{"compound": "low-density amorphous InGaZnO4 (5.53 g/cm³)", "system": "Zn atom (bonded to 4 O; 3.38 Å from the defect) at an O vacancy holding one H (charge +1; as H on metal; the missing O was bonded to 1 In, 2 Ga and 1 Zn; nearest metals Ga at 1.7 Å, In at 2.5 Å, Ga at 2.6 Å, Zn at 2.7 Å and Ga at 3.4 Å)", "method": "HSE06 on r²SCAN geometries", "remark": "such values missed their lab check; a learned potential made the glass", "⁶⁷Zn quadrupole coupling constant (C_Q) [MHz]": -23.8}